With SevenNet-l3i5+D3(BJ) (machine-learned potential), we obtain for a substitutional selenium impurity at the chlorine site (site 4 of 4) in ordered Hf<sub>0.5</sub>Ti<sub>0.5</sub>Cl<sub>4</sub> (space group P2) (1 in 24) an energy of substitution of 2.16 eV. Calculations on the (11-20) surface of ScCdInO4 (space group R3m) (3.5 Å film) with DFT (LDA) yield a valence band maximum below the vacuum level of 6.38 eV.